Calculated properties

1. diamond cubic Si (Fd-3m), Cl on Si's site, charge +2, spin 1/2, about C2v symmetry, nucleus: Si with 4 Si at 2.35 to 2.36 Å, 5.68 Å from the atom with the most spin, mean of 4 alike: PBEsol on HSE06 geometries (remark: another electronic state than HSE06's; the isotropic part lacks core polarization) isotropic hyperfine interaction with the ²⁹Si nucleus -2.18 MHz, b(²⁹Si) (A∥ = a + 2b) -0.86 MHz
2. β-silicon nitride, boron-for-silicon substitution complexed with a missing nitrogen atom, charge +1, spin 1/2, on the N site with 3 Si at a mean 1.73 Å, about Cs symmetry, nucleus: Si with 4 N at 1.72 to 1.75 Å, 2.98 Å from the atom with the most spin, mean of 2 alike: PBEsol on HSE06 geometries (remark: this charge is never the stable one; the isotropic part lacks core polarization) isotropic hyperfine interaction with the ²⁹Si nucleus -9.13 MHz, b(²⁹Si) (A∥ = a + 2b) -0.44 MHz
3. 4H-silicon carbide (P63mc), magnesium-for-silicon substitution complexed with a hydrogen interstitial defect, 4H polytype, charge 0, spin 1/2, on the quasi-cubic site of Si, about C1 symmetry, nucleus: Si with 4 C at 1.85 to 1.89 Å, 1.85 Å from the atom with the most spin, the higher in isotropic coupling's size of 2 such: r²SCAN on HSE06 geometries (remark: the isotropic part lacks core polarization) isotropic hyperfine interaction with the ²⁹Si nucleus 26.3 MHz, b(²⁹Si) (A∥ = a + 2b) -1.41 MHz
4. alpha-quartz silica (P3221), phosphorus-for-silicon substitution complexed with interstitial oxygen, charge 0, spin 1/2, about C2 symmetry, nucleus: Si with 4 O at 1.61 Å, 3.39 Å from the atom with the most spin: DD-PBE0 on HSE06 geometries (remark: the isotropic part lacks core polarization) isotropic hyperfine interaction with the ²⁹Si nucleus 0.02 MHz, b(²⁹Si) (A∥ = a + 2b) -0.34 MHz
5. sinoite (disilicon dinitride oxide), aluminum-for-silicon substitution complexed with a missing nitrogen atom, charge +1, spin 1/2, about C1 symmetry, nucleus: Si with 1 O at 1.59 Å and 2 N at 1.69 to 1.70 Å, with the most spin: r²SCAN on HSE06 geometries (remark: this charge is never the stable one; not fully relaxed; the isotropic part lacks core polarization) isotropic hyperfine interaction with the ²⁹Si nucleus -264 MHz, b(²⁹Si) (A∥ = a + 2b) -28.2 MHz